When Y on Ga's site in GaAl7N8 in Cm (an ordered alloy) is calculated with r2SCAN with HSE06 band edges + a polaron self-interaction correction (remark: less sure for a partly filled d or f shell; the host's gap may be too narrow), the (+1/0) donor level above the valence band is 0.46 eV and the (+1/0) donor level below the conduction band is 4.77 eV.